Calculated properties

Co<sub>3</sub>NiO<sub>8</sub> in R-3m, neutral Ni<sub>Co</sub> center, 24-atom supercell, referenced to the pure elements
functional: rVV10
formation energy E<sub>f</sub>: 0.49 eV

TaMnPt2 in P4/mmm, neutral Ta vacancy, 32-atom cell
functional: PBEsol+DMFT
maximum dynamically screened moment of a d shell in the paramagnetic state: 3.285 μ_B
largest instantaneous d-shell magnetic moment: 3.509 μ_B

AgCd2GaTe4 in I-42m, Pb substituting for Ga, 1 in 4
functional: r2SCAN
a-axis lattice constant: 6.496 Å
c: 12.81 Å
⟨d<sub>NN</sub>⟩ (dopant site, 4-fold coordination): 2.988 Å
change in average atomic volume: 2.507 %

A15 Nb3Sn in Pm-3n, Cd substituting for Nb, 1 in 24
functional: r2SCAN
mean density of states in a window of roughly ±0.4 eV centred on E<sub>F</sub>: 0.877 states/eV per atom

Pd<sub>3</sub>Zn<sub>2</sub>O<sub>8</sub> in C2/m
functional: HSE06
calculated E<sub>gap</sub>: 2.63 eV

Ba5TaN4F2 in Amm2, neutral N interstitial, 36-atom cell, from the pure elements
functional: PBEsol
formation energy E<sub>f</sub>: -2.56 eV

CsCaP in P4/nmm, neutral P<sub>i</sub> center, 48 atoms/cell
functional: BEEF-vdW
calculated largest gap near E<sub>F</sub>: 1.294 eV
calculated occupied-unoccupied gap: 0.194 eV

BaSrTl2I6 in R3
functional: PBEsol
elastic stiffness constant C<sub>44</sub>: 4.06 GPa
Poisson's ratio from the Hill-averaged bulk and shear moduli: 0.411
v<sub>L</sub> (polycrystal): 1.965 km/s
polycrystalline shear wave velocity: 0.765 km/s
Debye temperature Θ<sub>D</sub> from the average sound velocity: 71.26 K

LuPt<sub>2</sub>Si<sub>2</sub> in P4/nmm, Hf<sub>Lu</sub> center, 1/8 substitution
functional: MACE-MPA-0 (machine-learned potential)
ΔE<sub>sub</sub>: 1.14 eV

TiSi3O8 in Pmmm, neutral O vacancy (site 2 of 4), 36-atom cell, from the pure elements
functional: TPSS
remark: doubtful: it includes the strain energy of another functional's geometry
formation energy E<sub>f</sub>: 6.00 eV

CaMgAu<sub>2</sub> in P4/mmm, (110) facet, 12.1 Å slab
functional: PBEsol
γ<sub>surf</sub>: 0.79 J m-2

InAl<sub>2</sub>Sb<sub>3</sub> in Cc, (010) facet, 6.7 Å slab
functional: WC
IP: 4.80 eV

Ni<sub>3</sub>Ag<sub>3</sub>Au<sub>2</sub>In<sub>16</sub> in I222
functional: HSE06
formation energy from the elements: -0.10 eV atom⁻¹

NbWO4 in I41md, (110) surface, 4.9 Å film
functional: PBEsol+DMFT
maximum dynamically screened moment of a d shell in the paramagnetic state: 0.000 μ_B
largest instantaneous d-shell magnetic moment: 1.444 μ_B
mass enhancement factor: 1.036

TaCuGa<sub>2</sub> in P4/mmm, Hg<sub>Ga</sub> center, 1/16 substitution
functional: r2SCAN
a-axis lattice constant: 3.939 Å
c: 3.803 Å
⟨d<sub>NN</sub>⟩ (dopant site, 12-fold coordination): 2.799 Å
change in average atomic volume: 1.380 %

RuPtAl2 in P4/mmm, Ni substituting for Pt, 1 in 8
functional: r²SCAN+rVV10
mean density of states in a window of roughly ±0.4 eV centred on E<sub>F</sub>: 0.175 states/eV per atom